{"formula": "fcc Cu Σ9 (221)[1-10] symmetrical tilt grain boundary with Ge impurity", "case": "solute at the Cu site with the most free volume, 1 atom per 0.77 nm²", "xc": "r2SCAN", "remark": "this method missed its lab check", "solute segregation energy, referenced to a substitutional site in bulk Cu (negative values favour segregation) [eV]": -0.11}